Computed values

Task: estimate the DFT (LDA) result for RhSiTa(100) surface (Pnma) (9.5 Å thick layer).
Answer: density of states within about 0.2 eV of the Fermi level 0.443 states/eV per atom

Q: What does N12 give for AgCu2GaSc4 (R-3m)?
A: The density of states within about 0.2 eV of the Fermi level is 0.882 states/eV per atom.

Q: What does MVS give for Cr3Al4 (I4/mmm)?
A: The density of states within about 0.2 eV of the Fermi level is 0.402 states/eV per atom, the spin polarisation near the Fermi level is -10.51 % and the largest spin moment on one atom is 2.373 μB.

Task: estimate the rev-vdW-DF2 result for AlC2GeNb4(11-20) surface (P-6m2) (7.9 Å thick layer).
Answer: density of states within about 0.2 eV of the Fermi level 0.626 states/eV per atom